Computed values

Crystal & Space group & Theory & Remark & Mixing enthalpy with respect to Cmcm BaScAgSe$_3$ and Cmcm BaScAgTe$_3$ [meV/atom] \\
\hline
BaScAgTe$_2$Se & Cmcm, no. 63 & vdW-DF-cx & doubtful: it includes the strain energy of another functional's geometry & 0.360 \\